formula & space group & method & G_Hill [GPa] & Young's modulus (Voigt–Reuss–Hill average) [GPa] & ν_VRH & estimated Vickers hardness (empirical correlation) [GPa] & speed of sound (longitudinal, polycrystalline) [km s⁻¹] \\
\hline
GaAlAs₂ & C2/m & r2SCAN meta-GGA & 43.23 & 107.0 & 0.238 & 6.528 & 5.360 \\